Simulation summary

Q: What does HSE06 give for the orthorhombic Al1 In3 N5 Sc1 (100) surface [Imm2] (6.9 Å film)?
A: The calculated energy band gap is 1.43 eV.

Task: estimate the PET-OMat-S (machine-learned potential) result for triclinic Cd2 Hg3 S5 Te1 Zn1 [P1].
Answer: shear sound speed (polycrystalline) 1.691 km s⁻¹ and elastic Debye temperature θD 188.6 K

Task: estimate the mBEEF result for the hexagonal Ag3 Mg3 Pd2 (10-10) surface [P-62m] (18.8 Å film).
Answer: DOS within ~0.2 eV of EF 0.318 states/eV per atom

Q: What does HSE06 give for the monoclinic Sn1 Te5 (100) surface [P2/m] (5.5 Å film) (remark: doubtful: it includes the strain energy of another functional's geometry)?
A: The E_surf is 0.21 J m⁻².

Task: estimate the r2SCAN result for the (101) surface of BaAl2Si2 [I4/mmm] (16.0 Å film).
Answer: work function 4.18 eV

Q: What does PBEsol give for rhombohedral Hf2 N2 Zr1 [R3m]?
A: The C33 is 377.1 GPa, the C44 is 24.50 GPa, the νH is 0.401, the polycrystalline longitudinal sound velocity is 4.753 km s⁻¹, the shear sound speed (polycrystalline) is 1.931 km s⁻¹ and the elastic Debye temperature θD is 271.0 K.

Q: What does OFR2 give for Cr12Sn3Si [Fm-3]?
A: The DOS within ~0.4 eV of EF is 0.910 states/eV per atom.

Q: What does r2SCAN give for In substituting for Sc (In_Sc) in tetragonal N4 Sc1 Zr4 [I4/m] (1 in 4)?
A: The a-axis length is 7.299 Å, the c lattice constant is 4.574 Å, the average distance from the dopant site to its 4 nearest neighbors is 2.528 Å and the relative change in mean atomic volume is 0.977 %.